{"compound": "Sb monomer on Ag(100)", "method": "r2SCAN+rVV10", "adatom–Ag bond length (shortest) at the lowest-barrier diffusion transition state [Å]": 2.60, "adatom height at the transition state of the easiest hop, relative to the clean surface's outermost atom [Å]": 1.95, "Bader charge in the transition state (TS) of the easiest hop [e]": 0.01, "unsigned Hirshfeld spin moment of the adatom in the transition state for the easiest hop [μB]": 0.00}
{"compound": "one W atom adsorbed on two Ag monolayers grown pseudomorphically on Mo(110)", "method": "r2SCAN+rVV10", "remark": "the adatom is metastable, as it's lower once it enters or rearranges the surface; the added element's arrangement is assumed", "nearest Ag neighbor distance at the minimum-energy binding site [Å]": 2.77, "height above the topmost atom of the clean surface at the most stable adsorption site [Å]": 2.02, "Bader charge at the most stable site [e]": 0.29, "magnitude of the adatom's Hirshfeld magnetic moment (spin only) at the lowest-energy site [μB]": 4.12}